Calculations on Fe3GaN in #63 (biaxial ε_∥ = +1%, (001) plane) with HSE06 yield a near-Fermi-level density of states (DOS, window half-width ≈ 0.2 eV) of 0.222 states/eV per atom, a degree of spin polarisation around E_F of -14.68 % and a maximum spin magnetic moment on a single atom of 3.254 Bohr magnetons.